## monoclinic Ti2CoS4(010) slab (space group C2/m), 6.6 Å film
hybrid DFT (HSE06) results
density of states within about 0.2 eV of the Fermi level: 0.320 states/eV per atom

## tetragonal AgY2Mg(110) slab (space group P4/mmm), 13.0 Å film
r2SCAN+SOC results
work function: 3.52 eV

## rhombohedral Zn2Mg7Ca3 (space group R-3m), Au_Zn defect, 1 in 8
OFR2 results
remark: doubtful: it includes the strain energy of another functional's geometry
substitution energy: -1.10 eV

## monoclinic Cu2GeO3 (space group Cc)
HISS results
computed widest gap near the Fermi level: 2.640 eV
computed gap between filled and empty levels: 2.640 eV

## tetragonal CdPb2SSe2(100) slab (space group I4mm), 8.4 Å film
r2SCAN+SOC results
electron affinity: 4.00 eV

## monoclinic Sn2ZrS2Se4 (space group C2/m), nanosheet, 1 layer
r2SCAN+D3(BJ) results
cleavage energy: 0.30 J/m2

## cubic RhRuMgSi(110) slab (space group F-43m), 8.4 Å film
DFT (PBEsol) results
remark: doubtful
density of states within about 0.2 eV of the Fermi level: 0.628 states/eV per atom

## orthorhombic ordered In0.25Ga0.75P0.25As0.75 (space group Pmm2), neutral Vac_P defect, 32-atom cell
DFT (r2SCAN) results
mean outward shift of the defect site's first shell of neighbours: -0.235 Å
largest shift of a host atom: 0.495 Å